DFT results

wurtzite GaN with Sc on 41.7% of the cation sites, (0001) film at +2% biaxial strain, one quasi-random Ga28Sc20N48 cell by r²SCAN+rVV10 => volume per cation site 25.20 Å³, c/a ratio 1.481, mean internal parameter u 0.4028, mean in-plane stress (positive if tensile) 4.5 GPa
wurtzite-structure GaN with 8.33% of its cation sites occupied by In, (0001) film, in-plane biaxial strain -2%, a single quasi-random Ga44In4N48 configuration by r²SCAN+rVV10 => volume per cation site 22.54 Å³, c/a ratio 1.678, mean internal parameter u 0.3715, mean in-plane stress (positive if tensile) -9.3 GPa
wurtzite-structure AlN with 33.3% of its cation sites occupied by Dy, stress-free, single Al32Dy16N48 special quasirandom structure, collective polarization reversal through the hexagonal-BN-like intermediate by r²SCAN+rVV10 (remark: 4f levels left out) => volume per cation site (at the transition state) 24.56 Å³, c/a ratio (at the transition state) 1.304, computed band gap (at the transition state) 1.71 eV
ZrO2 + 12.5 at.% Y + 12.5 at.% Ta (cation basis), orthorhombic Pbca, antipolar, zero stress, one Zr24Y4Ta4O64 special quasirandom structure (SQS) by r²SCAN+rVV10 => volume per cation site 33.84 Å³
polar o-ZrO2 co-doped on the cation sublattice with Sc (3.12%) and Nb (3.12%), zero external stress, one special quasi-random Zr30ScNbO64 cell, domain-wall-free switching with interchange of the spacer and polar layers by r²SCAN+rVV10 (remark: another path to the same state is lower) => volume per cation site (at the transition state) 36.28 Å³, computed band gap (at the transition state) 4.08 eV
polar o-HfO2 co-doped on the cation sublattice with La (12.5%) and Ta (12.5%), zero stress, one Hf24La4Ta4O64 special quasirandom structure (SQS) by r²SCAN+rVV10 (remark: the polar phase is strongly distorted) => volume per cation site 34.97 Å³, mean polar displacement of the anions from their fluorite sites 0.180 Å
La,F-codoped polar orthorhombic Hf0.5Zr0.5O2 (Pca2₁) with La on 6.25% of cation sites and F on 3.12% of anion sites, zero stress, one Hf15Zr15La2O62F2 special quasirandom structure (SQS) by r²SCAN+rVV10 => volume per cation site 34.35 Å³, mean polar displacement of the anions from their fluorite sites 0.276 Å
wurtzite-structure Al0.75Sc0.25N with 8.33% of its cation sites occupied by Y, (0001) film, -2% biaxial strain, one Al32Sc12Y4N48 SQS, lowest-barrier unconstrained switching path found, 48 f.u. by r²SCAN+rVV10 => volume per cation site (at the transition state) 23.57 Å³, c/a ratio (at the transition state) 1.634, computed band gap (at the transition state) 3.45 eV
polar orthorhombic (Pca21) Hf0.5Zr0.5O2 with Sn on 18.8% of the cation sites, stress-free, one quasi-random Hf13Zr13Sn6O64 cell, uniform polarization reversal with the polar and spacer layers swapping roles by r²SCAN+rVV10 => volume per cation site (at the transition state) 35.36 Å³, computed band gap (at the transition state) 4.53 eV
Pca2₁ ZrO2 with 3.12% Zn on cation sites, compensated by vacancies on 1.56% of O sites, (111) film, in-plane biaxial strain +2%, a single quasi-random Zr31ZnO63 configuration by r²SCAN+rVV10 => volume per cation site 34.70 Å³, mean polar displacement of the anions from their fluorite sites 0.243 Å, mean in-plane stress (positive if tensile) 6.2 GPa
Pca2₁ Hf0.5Zr0.5O2 with 6.25% Ga on cation sites, compensated by vacancies on 1.56% of O sites, biaxially strained (+1%) (111) film, single Hf15Zr15Ga2O63 SQS, coherent polarization reversal, O-crossing path through Pbcm (cation planes traversed) by r²SCAN+rVV10 => volume per cation site (at the transition state) 33.12 Å³, computed band gap (at the transition state) 3.80 eV
vacancy-compensated Zn-doped wurtzite GaN (Zn on 6.25% of cation sites, vacancies on 2.08% of N sites), no applied stress, one quasirandom Ga45Zn3N47 supercell, lowest-energy route found for polarity inversion of 48 f.u., path unconstrained by r²SCAN+rVV10 => volume per cation site (at the transition state) 23.42 Å³, c/a ratio (at the transition state) 1.647, computed band gap (at the transition state) 1.13 eV